Simulation summary

| formula | symmetry | case | functional | remark | result |
|---|---|---|---|---|---|
| w-aluminum nitride | - | zinc-for-aluminum substitution neighboring an oxygen-for-nitrogen substitution, charge state +1, total spin 1/2, point group approx. Cs | DD-PBE0 on HSE06 geometries | - | integrated spin density summed over all Al sites 0.00 electrons; integrated spin density summed over all N sites 0.95 electrons; integrated spin density summed over all O sites 0.00 electrons; integrated spin density summed over all Zn sites 0.05 electrons |
| ordered Hf0.5Zr0.5O2 | Pc | fluorine-for-oxygen substitution neighboring an aluminum-for-hafnium substitution, polar orthorhombic polymorph, (001) planes occupied alternately by hafnium and zirconium, net charge +1, electron spin 1/2, at the oxygen position averaging 2.11 Å from 2 Hf and 1 Zr, symmetry close to C1 | r2SCAN on HSE06 geometries | a lower, rearranged state exists | integrated spin density summed over all Al sites -0.01 electrons; integrated spin density summed over all F sites 0.01 electrons; integrated spin density summed over all Hf sites -0.01 electrons; integrated spin density summed over all O sites 1.03 electrons; integrated spin density summed over all Zr sites -0.02 electrons |
| θ-Al2O3 | C2/m | vacancy of O next to a vacancy of O, charge +1, spin 1/2, on the O site with 3 Al at a mean 1.83 Å and the O site with 3 Al at a mean 1.79 Å, about C1 symmetry | HSE06 | this charge is never the stable one | integrated spin density summed over all Al sites 0.72 electrons; integrated spin density summed over all O sites 0.28 electrons |
| o-hafnia | Pca2_1 | tantalum-for-hafnium substitution neighboring an aluminum-for-hafnium substitution, defect charge +1, electron spin 1/2, point symmetry ~C1 | DD-PBE0 on HSE06 geometries | the electron may be partly the host's own | integrated spin density summed over all Al sites -0.01 electrons; integrated spin density summed over all Hf sites -0.02 electrons; integrated spin density summed over all O sites 1.03 electrons; integrated spin density summed over all Ta sites 0.00 electrons |
| tetragonal zirconium orthosilicate | I4_1/amd | vacancy on the oxygen sublattice neighboring an aluminum-for-silicon substitution, charge state 0, total spin 1/2, point group approx. Cs | r2SCAN on HSE06 geometries | - | integrated spin density summed over all Al sites 0.39 electrons; integrated spin density summed over all O sites 0.30 electrons; integrated spin density summed over all Si sites 0.01 electrons; integrated spin density summed over all Zr sites 0.30 electrons |